crystal, symmetry, theory, result
Ti2VCl6, "C2/m, no. 12", r²SCAN+U+rVV10, mean Bader charge (Ti) 1.54 e; mean Bader charge (V) 1.44 e; mean Bader charge (Cl) -0.75 e
KCoAsO4, R-3, r²SCAN+U, formation energy -1.7 eV per atom
Ag7Se, "Fm-3m, no. 225", r²SCAN, field gradient Vzz (Se) 0.00 ×10²¹ V/m²
IrSiSe, "P21/c, no. 14", r²SCAN shifted to the HSE06 gap, calculated onset above band gap 0.13 eV; onset of direct absorption at 10 per μm 2.11 eV; direct absorption at 589 nm 10 per μm; efficiency of an ideal solar cell 0.5 μm thick by direct absorption 25.3 %
NdZnTl, "P63/mmc, no. 194", r²SCAN, interband ε2 (0.5 eV) 88; interband ε2 (0.75 eV) 34; interband ε2 (1 eV) 23; interband ε2 (1.25 eV) 27; interband ε2 (1.5 eV) 25; interband ε2 (2 eV) 16
BaCaGdSbO6, "C2/c, no. 15", r²SCAN, volume 14 Å³ per atom
La3YSe4, "Cmmm, no. 65", HSE, calculated band gap 0.0 eV
MnCoSn4, I422, r²SCAN, magnetic moment 0.0 μB per atom
Y8Ge3PSe4, R-3m, r²SCAN, volume 25 Å³ per atom
BaCoZn2Ga, "P4/mmm, no. 123", r²SCAN, permittivity at 633 nm (ε1) 10; permittivity at 633 nm (ε2) 21
C20H24N2O6S2, "P-1, no. 2", r²SCAN+rVV10 shifted to the HSE06 gap, refractive index at long wavelengths 1.73; electronic permittivity 2.98; refractive index at 589 nm 1.76; birefringence at long wavelengths 0.212; birefringence at 589 nm 0.239; Abbe number 30
ZrGa2, Cmmm, r²SCAN, permittivity at 633 nm (ε1) 3.7; permittivity at 633 nm (ε2) 25
CuAlOTe, "P4/nmm, no. 129", HSE, calculated band gap 0.0 eV
Lu2CI2, "P-3m1, no. 164", r²SCAN+rVV10, electron effective mass 0.46 electron masses
Li5MoBr8, "Cmmm, no. 65", r²SCAN+U shifted to the HSE06 gap, refractive index at 589 nm (along a) 1.98; refractive index at 589 nm (along b) 1.98; refractive index at 589 nm (along c) 2.00
Li6Ac2O5(O2), "P-1, no. 2", r²SCAN shifted to the HSE06 gap, onset of direct absorption at 1 per μm 5.26 eV; calculated onset above band gap 0.17 eV; onset of direct absorption at 10 per μm 5.91 eV; direct absorption at 589 nm 0.00 per μm; efficiency of an ideal solar cell 0.5 μm thick by direct absorption 0.0 %
Ta2Ni3Ge, P63/mmc, r²SCAN, field gradient Vzz (Ta) -5.65 ×10²¹ V/m²; field gradient's asymmetry (Ta) 0.00; quadrupole coupling size (Ta) 433 MHz; highest NQR line (Ta) 92.7 MHz; field gradient Vzz (Ni) 0.60 ×10²¹ V/m²; field gradient's asymmetry (Ni) 0.67
Cs2Na2PuS4, "C2/m, no. 12", r²SCAN+rVV10, quadrupole coupling size (Na) 1.35 MHz; highest NQR line (Na) 0.676 MHz
La5PdBi2, "Pnma, no. 62", r²SCAN+rVV10, quadrupole coupling size (Bi) 145 MHz; highest NQR line (Bi) 24.1 MHz
C11H10N4O3, "P-1, no. 2", HSE, calculated band gap 3.8 eV
ScMgGa2, Cmcm, r²SCAN, "electrons per atom (filled shells, Sc 3d) 1.9; band centre from the Fermi level (filled shells, Sc 3d) -1.56 eV; electrons per atom (filled shells, Ga 4s) 1.2; band centre from the Fermi level (filled shells, Ga 4s) -6.50 eV; electrons per atom (filled shells, Ga 4p) 2.8; band centre from the Fermi level (filled shells, Ga 4p) -2.60 eV"
Au6ZnBi, "P4/mmm, no. 123", r²SCAN, mean Bader basin volume (Au) 19.5 Å³; mean Bader basin volume (Zn) 11.6 Å³; mean Bader basin volume (Bi) 20.7 Å³
La4AgTe3, "P2/c, no. 13", r²SCAN+rVV10, resistivity times mean free path along worst axis 50.2 ×10⁻¹⁶ Ω m²
CrRu5Al4, "P4/mmm, no. 123", r²SCAN, elastic constant (C11) 364 GPa; elastic constant (C12) 158 GPa; elastic constant (C13) 156 GPa; elastic constant (C33) 358 GPa; elastic constant (C44) 141 GPa; elastic constant (C66) 144 GPa